Crystal	Symmetry	System	Functional	Remark	Result
KC2N5H4O6	P1	-	SevenNet-l3i5+D3(BJ) (machine-learned potential)	doubtful: it relaxed to a cell whose proportions differ from the given one's by over 8%	shear modulus (Hill average) 5.56 GPa; Young's modulus (Hill average) 14.86 GPa; Poisson's ratio (Hill average) 0.338
(100)-oriented In4AlP4Sb surface	I-4m2	4.2 Å thick	DFT (PBEsol)	-	ionization potential 4.61 eV
(001)-oriented Fe4Pt3Pd2 surface	C2/m	7.7 Å thick	r²SCAN+rVV10	-	surface energy 2.41 J/m²
TaFe2Sn	Fm-3m	Ga_{Sn} defect, substituted fraction x = 1/8	MS0	not the ground state	density of states within about 0.4 eV of the Fermi level 0.847 states/eV per atom; spin polarisation near the Fermi level -24.13 %; net spin moment of the cell 19.84 μB; largest spin moment on one atom 1.627 μB
MgCd5Te6	P-4m2	Sb substituting for Te (site 1 of 3), 1 in 12	DD-PBE0	doubtful: the moment doesn't fit the electron count, so bands are partly filled on this k-mesh	theoretical gap between filled and empty levels 0.000 eV; net spin moment of the cell 0.500 μB; largest spin moment on one atom 0.176 μB
La2Pd3TiGe4	C222	Cd substituting for Pd (5-fold site), 1 in 9	r²SCAN+SOC	-	density of states within about 0.4 eV of the Fermi level 0.426 states/eV per atom
LaYO4	Cm	(010) surface, 7.9 Å film	DFT (r2SCAN)	-	electron affinity 0.81 eV
SrCaZnN2	I4mm	-	HISS	doubtful	mean electron effective mass 1.28 electron masses
scrutinyite (lead dioxide)	-	Ga_{Pb} defect, substituted fraction x = 1/8	r²SCAN+rVV10	-	net spin moment of the cell 1.074 μB; largest spin moment on one atom 0.480 μB
MnAl2Si	P63/mmc	Fe substituting for Al, 1 in 16	DFT (PBEsol)	-	substitution energy 0.37 eV
AgBrCl	Cm	two-dimensional crystal, 4 ML	mBEEF	-	density of states within about 0.2 eV of the Fermi level 0.755 states/eV per atom
(11-20)-oriented KRuTeO6 surface	P312	5.2 Å thick	DFT (r2SCAN)	not the ground state	surface energy 0.51 J/m²
HfTaNi6	P-6m2	-	HISS	-	density of states within about 0.4 eV of the Fermi level 0.256 states/eV per atom
Ti2NbMo3	C2	Cr_{Mo} defect (next to 6 Mo, 4 Nb and 4 Ti), substituted fraction x = 1/12	r²SCAN+rVV10	-	substitution energy 0.75 eV
V3W6Cr2	-	film with its surfaces parallel to the (110) planes, ~8 Å thick, indexed on the ordered crystal's axes, outermost Cr replaced by Mn	DFT (r2SCAN)	-	density of states within about 0.2 eV of the Fermi level 0.742 states/eV per atom; spin polarisation near the Fermi level 7.46 %; largest spin moment on one atom 4.000 μB
Nb5Si3	Fmmm	Ga substituting for Si (9-fold site), 1 in 12	DFT (r2SCAN)	-	density of states within about 0.4 eV of the Fermi level 0.363 states/eV per atom
hcp Al	P63/mmc	Sn substituting for Al, 1 in 48	DFT (r2SCAN)	-	density of states within about 0.4 eV of the Fermi level 0.410 states/eV per atom
TiMo2Si2C5	R3m	titanium-site vanadium, substituted fraction x = 1/4	SevenNet-l3i5 (machine-learned potential)	-	substitution energy 0.66 eV
BaSrBiAt	R3m	V_{Sr}^{0} defect, pure-element reservoirs, 28-atom supercell	DFT (PBEsol)	-	formation energy 3.61 eV
NbMo2Se4Te2	-	V_{Te}^{0} defect in a sheet, 27-atom supercell	DFT (r2SCAN)	-	work function 5.33 eV
Mg3WO6	P21/c	Mo substituting for W, 1 in 4	hybrid DFT (HSE06)	-	theoretical widest gap near the Fermi level 4.068 eV; theoretical gap between filled and empty levels 4.068 eV
CaZrTi2O7	C2	V_{O}^{0} defect (site 4 of 4), 33-atom supercell	hybrid DFT (HSE06)	doubtful: the result may have an error that comes from the set-up or the analysis	mean outward shift of the defect site's first shell of neighbours -0.022 Å
La4Se3SO4	Cm	-	vdW-DF2	-	mean electron effective mass 0.46 electron masses
WTaAs3	C2/m	-	DFT (PBEsol)	-	formation energy -0.24 eV per atom